formula & symmetry & case & theory & remark & result \\
\hline
the gas-phase ligand exchange Ir(acac)(CO)2 + AlI3 → IrI(CO)2 + Al(acac)I2 & - & acac: acetylacetonate & transition-state theory with Eckart tunneling on r²SCAN-D4//ωB97X-D3(BJ) & not checked against measurements; in ωB97M-V at 300 °C it's limited by collisions, so only an upper bound; one step's saddle wasn't found in DFT; overstated, as the saddle lies below the reactants & base-10 logarithm of the limiting high-pressure rate constant k$_∞$ in cm³ molecule⁻¹ s⁻¹ at 100 °C -9.8; base-10 logarithm of the limiting high-pressure rate constant k$_∞$ in cm³ molecule⁻¹ s⁻¹ at 200 °C -9.8; base-10 logarithm of the limiting high-pressure rate constant k$_∞$ in cm³ molecule⁻¹ s⁻¹ at 300 °C -10.0; base-10 logarithm of the limiting high-pressure rate constant k$_∞$ in cm³ molecule⁻¹ s⁻¹ at 400 °C -10.7 \\
gaseous Nb(NEt2) & - & name: (diethylamido)niobium & ωB97M-V without VV10//ωB97X-D3(BJ) & - & μ 0.37 D \\
electron-induced cleavage of a free ZnCl$_2$(NH$_3$) molecule into neutral ZnCl$_2$, the NH$_3$⁺ fragment ion and 2 outgoing electrons & - & - & PBE0-D3(BJ)//ωB97X-D3(BJ) & not checked against measurements & thermodynamic energy threshold E$_{thr}$ at 0 K 10.88 eV \\
H atom transfer from adsorbed CHNH to the Al-terminated Al$_3$Ta(110) surface, leaving HCN* & - & - & optB88-vdW//rev-vdW-DF2 & the same calculation in rev-vdW-DF2 missed its lab check & transition-state energy relative to the adsorbed reactant 1.53 eV \\
bare TiN(100) & - & reaction [C4H9S]* + MoO2Br2 → Br* + [C4H9S]MoO2Br at a full inhibitor layer of butanethiol (bound by BuSH → C4H9S* + ½ H2; 5.6 per nm²), 1.78 nm² cell & rev-vdW-DF2//r²SCAN+rVV10 & not checked against measurements; other bonds change too; the reference layer relaxed to a lower form & overall reaction energy, separated reactants to separated products 0.84 eV \\
CuAuSn intermetallic & I4/mmm, #139 & r2SCAN structure & PBEsol + Boltzmann transport with a constant mean free path & the same calculation in r2SCAN missed its lab check & low-field Hall coefficient R$_0$ for H ∥ a at T = 295 K -0.339 ×10⁻¹⁰ m³/C; ordinary Hall resistivity per unit field ρ$_H$/B at 295 K for weak B along c (negative for electron-like conduction) -0.328 ×10⁻¹⁰ m³/C; orientationally averaged weak-field ordinary Hall coefficient at 295 K -0.335 ×10⁻¹⁰ m³/C \\
Cu cluster with 5 atoms on Al(111) & - & lowest form found, unreacted with the surface & GGA-PBEsol & the same calculation in r2SCAN+rVV10 missed its lab check & binding energy per atom relative to isolated adatoms (positive = bound) 0.50 eV; binding energy of one atom to the rest of the adsorbed cluster, relative to an isolated adatom (positive if bound) 0.68 eV; energy per atom relative to the bulk metal 0.42 eV; E$_b$ = (E$_{slab}$ + n E$_{atom}$ − E$_{cluster}$/slab)/n 3.66 eV; energy cost of dividing into two surface-bound clusters with 3 and 2 atoms 0.87 eV \\
the reaction AlH(CH3)2I* → AlH(CH3)I* + CH3* on Al-terminated Al3Ti(110) & - & - & r²SCAN+rVV10//rev-vdW-DF2 & this method puts whole depositions too far uphill; a bond is so stretched that an adsorbate may be little more than its pieces & surface reaction energy ΔE, each adsorbate in its own cell -0.02 eV \\